F_i defect in amorphous In-Ga-Zn oxide, cation ratio In:Ga:Zn = 5:1:6, fluoride site in the -1 state, F–cation distances 1.98 Å (Ga) and 2.30 Å (Zn), EF at the CB edge, ref. ½F2 by r2SCAN meta-GGA (remark: a learned potential made the glass; not checked against measurements; one site in one model) → energy of formation for charge state -1 -2.96 eV
the gas-phase dissociative ionization e⁻ + RuH2(PF3)3 → RuH(PF3)3 + H⁺ + 2 e⁻ by ωB97M-V//ωB97X-D3(BJ) (remark: not checked against measurements) → 0 K thermochemical threshold energy 16.57 eV
H interstitial near the amorphous SiO2/amorphous InGaZnO4 interface, 0.3 Å from interface 2 in a-SiO2, bonded to 1 O for q = +1 and to 1 In + 1 Zn for q = -1 by HISS (remark: one site in one model; shallow levels aren't counted; its depth differs with its charge) → q for E_VBM ≤ EF ≤ E_CBM in a-InGaZnO4 1 e
amorphous indium-zinc oxide (2:1 In:Zn), O atom (bonded to 3 In; 3.18 Å from the defect) at interstitial H (charge +1; as a hydroxyl; nearest metals Zn at 2.3 Å, In at 2.6 Å, In at 2.6 Å, Zn at 2.6 Å and In at 2.9 Å) by r2SCAN meta-GGA (remark: such values missed their lab check; a learned potential made the glass) → ¹⁷O NMR quadrupolar coupling parameter C_Q 4.71 MHz, asymmetry ηQ of the quadrupole coupling tensor 0.32
B1 MgO, P on the O site (P_O), charge 0, spin 1/2, about D3d symmetry, nucleus: O with 6 Mg at 2.09 to 2.18 Å, 3.01 Å from the atom with the most spin, mean of 6 alike by HSE06 hybrid DFT → p contribution to the site's PAW-sphere spin magnetisation 0.033 electrons
hydrogenated amorphous silicon carbonitride (SiCN:H) with 39% H (modelled as Si36N22C28H54), reaction Si-CH3 + NH3 → Si-NH2 + CH4 of one molecule with one Si-CH3 bond, at one 1.87 Å bond picked as typical, with the attacked Si bonded to 1 N and 3 C, and the leaving C to 3 H and 1 Si at angles of 105°, 113° and 116° to the bond, at the transition state by r2SCAN+rVV10 (remark: the glass is a bond-switching model) → imag. freq. (rest of host fixed) 690 1/cm, Si···C separation of the attacked centre and the leaving atom 2.58 Å, Si–N distance (attacked atom to the molecule's N) 1.83 Å, distance between the N of the molecule and the transferred H 1.10 Å, distance of the transferred hydrogen atom from the leaving carbon atom 1.69 Å
interstitial Mg in amorphous GeO2, q = +2, midgap Fermi level, mean over the most stable site in each supercell by HSE06 on r2SCAN geometries (remark: not checked against measurements; a learned potential made the glass) → solution energy relative to a free Mg atom -5.52 eV
Hf1 O2 (P42/nmc, No. 137), P on the Hf site (P_Hf) by HSE06 hybrid DFT (remark: this charge state isn't settled) → closest phosphorus–oxygen distance, charge state +1 1.56 Å, magnitude of the P displacement from its lattice site for defect charge +1 0.00 Å, closest phosphorus–oxygen distance, charge state -1 1.62 Å, magnitude of the P displacement from its lattice site for defect charge -1 0.68 Å, closest phosphorus–oxygen distance, charge state -3 1.72 Å, magnitude of the P displacement from its lattice site for defect charge -3 1.04 Å
Au1 La1 (Pnma, No. 62), r2SCAN-relaxed structure, b < c < a by r2SCAN + Boltzmann transport with a constant mean free path (remark: this method missed its lab check; a component's sign depends on the scattering that is assumed; the bands' parts of the mean Hall coefficient nearly cancel, so unequal scattering could change even its sign) → normal Hall coefficient at 295 K (low field along a, negative for n-type conduction) 2.72 ×10⁻¹⁰ m³/C, 295 K ordinary Hall coeff. (low field, B along b, − for electrons, + for holes) 0.595 ×10⁻¹⁰ m³/C, ordinary Hall coefficient R0 in the low-field limit (T = 295 K, H ∥ c, negative for electrons) -4.53 ×10⁻¹⁰ m³/C, ordinary Hall effect (OHE) coefficient averaged over orientations at 295 K (weak field, negative for electrons) -0.405 ×10⁻¹⁰ m³/C
Si in place of one Co atom in the top plane of the Co/Si-terminated CoSi2(110) surface by rev-vdW-DF2 (remark: this method missed its lab check on pure metals) → substitution energy ΔE_sub (Si source: solid Si, Co sink: bulk ferromagnetic Co) 0.60 eV, energy change on moving the impurity to this site from an equivalent site 3.8 Å below the surface -1.38 eV
In-Ga-Zn oxide (amorphous, 1:3:2 metal atomic ratio), Ga atom (bonded to 6 O at 1.91 to 2.34 Å), pristine, quenched model 1 by r2SCAN meta-GGA (remark: such values missed their lab check; a learned potential made the glass) → quadrupole interaction constant C_Q of the ⁷¹Ga nucleus 19.6 MHz, asymmetry ηQ of the quadrupole coupling tensor 0.39
amorphous In-Ga-Zn oxide (In:Ga:Zn = 2:1:2), O atom (neighbours Zn at 1.97 Å (which has 4 O), Ga at 2.02 Å (5 O), In at 2.13 Å (5 O), In at 2.17 Å (4 O); 3.69 Å from the defect) at an O vacancy (charge +1; the missing O was bonded to 2 In and 2 Zn; nearest metals In at 2.3 Å, In at 2.3 Å, Zn at 2.7 Å, Zn at 3.1 Å and In at 3.7 Å) by HSE06 on r2SCAN geometries (remark: a learned potential made the glass; it may ionize in a larger cell; this form is never the stable one in HSE06) → Ns↑ − Ns↓ in the atom's PAW sphere 0.006 electrons, p spin population ρp inside the atom's PAW sphere 0.029 electrons
Cl2 on Si(100)-(2×1) where every dimer carries one OH on one atom and one H on the other, the OH always on the same side of the row, coverage 0.85 per nm², reacted: split into 2 × Cl (on Si), 1 Cl-Cl bond opened by rev-vdW-DF2//r2SCAN+rVV10 (remark: not checked against measurements; other products may be lower) → adsorption energy with surface reaction, referenced to the gas-phase molecule (exothermic negative) -3.50 eV
amorphous SiO2 surface with an OH density of 4.1 nm⁻², reaction RuCpEt(CO)2 → Ru(C5H5)Et(CO)* + CO (RuCpEt(CO)2 = dicarbonyl(cyclopentadienyl)(ethyl)ruthenium) at a full inhibitor layer of (dimethylamino)trimethylsilane (bound by SiMe3(NMe2) + H* → SiC3H9* + C2H7N; 2.8 per nm²), 1.45 nm² supercell, gas pressure 10 Pa by transition-state theory on ωB97M-V//r2SCAN+rVV10 (remark: not checked against measurements; from a constrained structure, not a true saddle; one patch of a glass that a learned potential made; the slab has a lower form; with estimated vibrations) → log10[k(250 °C)/s⁻¹] for the adsorbed precursor state reacting -28.1
wurtzite AlN with Mg on 16.7% of the cation sites and Hf on 16.7% of the cation sites, stress-free, one quasi-random Al32Mg8Hf8N48 cell by DFT-LDA (remark: the same calculation in r2SCAN+rVV10 missed its lab check) → kt² 21.6 %
amorphous Si3N4 with 4.3 NH2 and 4.3 NH per nm², reaction [C2H3O2]* + TiCl4 → Cl* + [C2H3O2]TiCl3 at a full inhibitor layer of acetic acid (bound by AcOH + NH2* → C2H3O2* + NH3; 4.3 per nm²), less one molecule per cell,, 1.16 nm² cell, gas at 10 Pa by transition-state theory on optB88-vdW//r2SCAN+rVV10 (remark: not checked against measurements; its edge-sharing tetrahedra may be unusually reactive; one patch of a glass that a learned potential made; the slab has a lower form; with estimated vibrations) → log10[k(250 °C)/s⁻¹] for the adsorbed precursor state reacting -7.5
clean NiAl(110), N atom (bonded to 2 C and Hf, and to Al of the surface; one of 2 alike) of intact adsorbed Hf(NMe2)4, at a coverage of 1.08/nm² by r2SCAN ΔSCF on r2SCAN+rVV10 geometries (remark: not checked against measurements) → work-function-corrected N 1s BE shift (adsorbate-free surface Φ added) relative to N bonded to 2 C and Hf in gas-phase TDMAHf 0.03 eV, ΔBE_initial(N 1s) vs. N bonded to 2 C and Hf in Hf(NMe2)4(g), with Φ of the adsorbate-free surface added 1.91 eV, final-state (screening) part of the N 1s shift (relative to N bonded to 2 C and Hf in gaseous Hf(NMe2)4, after adding the adsorbate-free surface's work function) -1.88 eV
As substituting for Si at the (114)[1-10] symmetric tilt grain boundary in C11b MoSi2, one solute atom per 0.81 nm² by r2SCAN meta-GGA (remark: not checked against measurements; the host has moments that may be an artifact; the fracture surfaces are metastable) → change in ideal work of separation per segregant atom, Rice-Wang thermodynamic model, segregant at its most favourable site on either fracture surface (negative if embrittling) -1.35 eV, change in the Griffith work of interfacial separation due to the solute (most stable site on either fracture surface) -0.27 J m-2, ΔE_seg,surf vs substitutional site in bulk MoSi2, most stable site on either fracture surface, negative if bound -1.92 eV
2-atom molybdenum cluster on the (111) surface of copper, best structure from the search, no reaction with the substrate by DFT (PBEsol) (remark: the same calculation in r2SCAN+rVV10 missed its lab check) → average adatom–adatom binding energy per atom of the cluster, isolated-adatom reference (positive = attractive) 1.72 eV, energy to remove one atom from the cluster as an isolated adatom 3.44 eV, excess energy per atom relative to the bulk metal 2.53 eV, cohesive energy per atom of the adsorbed cluster, including its bonding to the surface, vs. free atoms (positive = bound) 4.59 eV
Si0.5Ge0.5(100)-(2×1), with one H on each dimer atom, etch step (*Ge)2(*GeH)SiH + H(g) → (*Ge)2SiH2 + *GeH• (H• breaking the Si-Ge dimer bond, from the Si side), at a site where one Si atom starts bonded to H at 1.49, Ge at 2.38, Ge at 2.39, Ge at 2.44 Å, 1.22 nm² cell by HSE06-D3(BJ)//r2SCAN+rVV10 (remark: not checked against measurements; one random arrangement of the alloy) → energy of the product relative to the separated reactants -1.38 eV
amorphous InGaZnO4 quenched at 3 K/ps, O atom (bonded to 4 In; 3.49 Å from the defect) at interstitial H (charge -1; as a hydroxyl; nearest metals Zn at 2.3 Å, Zn at 2.6 Å, Zn at 2.6 Å, In at 2.7 Å and Zn at 2.9 Å) by r2SCAN meta-GGA (remark: such values missed their lab check; a learned potential made the glass; metals trap two of the electrons, and in HSE06 such forms are almost never as stable as charge +1; includes a lasting rearrangement of the glass) → ¹⁷O NMR quadrupolar coupling parameter C_Q 2.77 MHz, asymmetry ηQ of the quadrupole coupling tensor 0.70
polar orthorhombic (Pca21) Hf0.5Zr0.5O2 with Ca on 3.12% of the cation sites and compensating vacancies on 1.56% of the O sites, (001) film at -3% biaxial strain, one quasi-random Zr16Hf15CaO63 cell by DFT (PBEsol) (remark: not checked against measurements) → unit-cell dimension a 5.088 Å, lattice parameter b 4.888 Å, unit-cell edge c 5.187 Å
Rh(C2H4)(a) → Rh(a) + C2H4(a) on the (111) face of rhodium by harmonic transition-state theory on RPBE//rev-vdW-DF2 → log10 kf(200 °C) in s⁻¹ 3.4, log10 kf(300 °C) in s⁻¹ 4.9, log10 kf(400 °C) in s⁻¹ 6.0, log10 of the reverse reaction rate per site in s⁻¹ at unit coverages and 300 °C 10.4
free-standing ZrO2 slab (parent phase: polar orthorhombic Pca21, orientation: (100), cation layers: 3), bare slab, polar direction along c by r2SCAN+rVV10 (remark: this method missed its lab check; the film left that phase as it relaxed, and what it became depends on the search) → relative change in interlayer spacing from the bulk value for cation layers 1 and 2 (layer 1 at the surface, mean of the two faces) 0.9 %
untwisted double-layer WS2 with staggered AbA BcB stacking order, anion sites in capitals, lowest plane first, at a biaxial strain of +4% by HSE06-D3(BJ) on r2SCAN+rVV10 geometries (remark: not checked against measurements) → electrostatic potential jump from the vacuum below to the vacuum above -59.0 mV
gas-phase reaction Co(MeCp)(cod) + NH3 → Co(NH2)(cod) + MeCpH, cod: 1,5-cyclooctadiene by transition-state theory on CCSD(T)//PBE0-D3(BJ) (remark: not checked against measurements; the saddle lies below the separated products; a ground state's spin is unsure; the products need a change of spin; the barrier from the reactants' complex may be much higher) → log10 of the pseudo-first-order rate constant in s⁻¹ at 100 Pa of co-reactant and 200 °C -22.4, log10 of the pseudo-first-order rate constant in s⁻¹ at 100 Pa of co-reactant and 300 °C -18.0, log10 of the pseudo-first-order rate constant in s⁻¹ at 100 Pa of co-reactant and 400 °C -14.9
ZnS (wurtzite), unstrained by r2SCAN meta-GGA (remark: not checked against measurements) → longitudinal bulk acoustic wave velocity along the c axis, open circuit 6.07 km/s
gas-phase ion-pair formation e⁻ + ScH(NHMe)2 → Sc(NHMe)2⁺ + H⁻ + e⁻ by B2GP-PLYP-D3(BJ)//ωB97X-D3(BJ) (remark: not checked against measurements) → 0 K thermochemical threshold energy 8.11 eV
Mo (110), bare, (diisopropylamino)silane adsorbed on a full inhibitor layer of aniline (bound by aniline → C6H6N* + ½ H2; 2.6 per nm²), less one molecule per cell,, 1.54 nm² supercell by transition-state theory on optB88-vdW//r2SCAN+rVV10 (remark: not checked against measurements; with estimated vibrations) → Arrhenius activation energy for molecular desorption (250 °C) 3.10 eV, common logarithm of k_des in s⁻¹ for the molecularly adsorbed species leaving intact at 150 °C -18.2, common logarithm of k_des in s⁻¹ for the molecularly adsorbed species leaving intact at 250 °C -11.1, common logarithm of k_des in s⁻¹ for the molecularly adsorbed species leaving intact at 350 °C -6.4
Al1 Pt1 (P213, No. 198), suspended 0.59 nm diameter [111]-oriented nanowire, longitudinal transport at 300 K, one 16-atom Al8Pt8 unit per period by RPBE on rescaled r2SCAN geometries (remark: not checked against measurements; partly reconstructed from the ideal cut) → ballistic conductance G with a rigid -0.2 eV shift of the Fermi level 1.05 G₀, ballistic conductance G with a rigid -0.1 eV shift of the Fermi level 1.00 G₀, ballistic conductance G with a rigid +0.1 eV shift of the Fermi level 1.05 G₀, ballistic conductance G with a rigid +0.2 eV shift of the Fermi level 1.74 G₀
an isolated pair of neutral Nb and W atoms, lowest electronic state found, classical scattering by the repulsive part of the potential, by centre-of-mass energy by scalar-relativistic LDA (remark: not checked against measurements) → elastic momentum-transfer cross section Qm at 100 eV 4.58 Å², elastic momentum-transfer cross section Qm at 300 eV 3.16 Å², elastic momentum-transfer cross section Qm at 1000 eV 1.88 Å², elastic momentum-transfer cross section Qm at 3000 eV 1.06 Å²
gas-phase dissociative ionization e⁻ + SnMe3(CH2tBu) → SnMe2(CH2tBu) + CH3⁺ + 2 e⁻ by B2GP-PLYP-D3(BJ)//ωB97X-D3(BJ) (remark: not checked against measurements) → 0 K thermochemical threshold energy 12.67 eV